HfVSe4 (P2/m), sheet, 2 layers by PBE+D3(BJ) → ⟨dNN⟩ 2.550 Å, vertical height h between the lowest and highest atoms 9.229 Å, mean interlayer spacing ⟨d⟩ 5.982 Å
ZrTi2N3 (P-3m1), neutral vacancy on the Zr sublattice (VZr), 24-atom cell, from the pure elements by PBEsol (remark: doubtful: it includes the strain energy of another functional's geometry) → energy of formation 3.45 eV
Fe2CoNi (P4/mmm), (110) face, 6.2 Å film by PBE → E_surf 1.97 J/m²
kotulskite (PdTe) (P63/mmc), substitutional In impurity at the Pd site (InPd), 1 in 16 by r2SCAN+rVV10 (remark: doubtful: it includes the strain energy of another functional's geometry) → substitution energy 0.61 eV
w-BN, substitutional Si impurity at the B site (SiB), 1 in 18 by LDA (remark: doubtful: it includes the strain energy of another functional's geometry) → substitution energy 5.87 eV
alpha-SnO by LDA → density of states within about 0.2 eV of the Fermi energy 0.054 states/eV per atom
LiC (Immm) by HSE06 → calculated direct band gap 4.589 eV
Cr2CO (P-6m2), (11-20) surface, 5.4 Å film by PBE (remark: doubtful) → density of states within about 0.2 eV of the Fermi energy 0.815 states/eV per atom
HfWN2 (P-6m2) by PBE → lattice constant a 2.946 Å, c 5.914 Å
ordered Ga0.5Al0.5N, (11-20)-cut slab, about 8 Å thick, with Sc for the outermost Ga by r²SCAN → calculated energy band gap 2.73 eV
Sn3Ge3Si4 (Cm), neutral Sn-on-Ge antisite (next to 1 Si and 3 Sn), 30-atom cell, from the pure elements by r²SCAN (remark: doubtful: it includes the strain energy of another functional's geometry) → energy of formation 0.54 eV
SnCd2F6 (I4/mmm), (100) face, 4.0 Å film by HSE06@PBE → calculated direct band gap 3.987 eV
Re2Al (I4/mmm), neutral vacancy on the Al sublattice (VAl), 27-atom cell, Al-rich by PBEsol → energy of formation 3.27 eV
SnSi5C3Ge3 (P3m1), substitutional P impurity at the Ge site (PGe) (site 3 of 3), 1 in 9 by PBE → density of states within about 0.4 eV of the Fermi energy 0.162 states/eV per atom
monoclinic Li2ZrO3 (C2/c), (010) surface, 13.6 Å film by r²SCAN → CBM depth below vacuum 2.24 eV
ordered Si2.5Ge1.5C (C2), neutral Ge antisite on the Si site (GeSi) (site 2 of 3), 30-atom cell, from the pure elements by PBE → energy of formation 0.05 eV
Ga2S2Te (I41md), (100) face, 7.2 Å film by PBE → ionization potential 5.28 eV
Fe3Co2Ni (P2/m) by WC → density of states within about 0.4 eV of the Fermi energy 0.977 states/eV per atom, spin polarization near the Fermi level -55.55 %, maximum site-projected spin moment 2.657 Bohr magnetons
ordered Cd0.5Hg0.5Se (P3m1), (11-20) face, 4.4 Å film by PBE → CBM depth below vacuum 3.99 eV
MgO (P42/mnm) by PBEsol → calculated widest band gap in the vicinity of the Fermi level 3.364 eV, calculated gap between the highest occupied and lowest unoccupied levels 3.364 eV; vs experimental value: MgO (magnesia, Fm-3m): band gap 7.8 eV
TiNbO4 (Pmma), neutral vacancy on the Ti sublattice (VTi), 24-atom cell by r²SCAN → average displacement of first-nearest-neighbor atoms away from the defect site 0.197 Å, largest host-atom relaxation distance 0.476 Å
alpha-PbO2-type SnO2 (Pbcn), (001) surface, 7.9 Å film by r²SCAN → CBM depth below vacuum 6.32 eV; vs experimental value: SnO2 (P42/mnm): electron affinity 4.8 eV
YAg3AuIn (R3m) by PET-OMat-S (machine-learned potential) → atomic volume 20.6 Å3/atom
K2AlF5 (P4/mmm) by PBE → ΔHf -3.21 eV per atom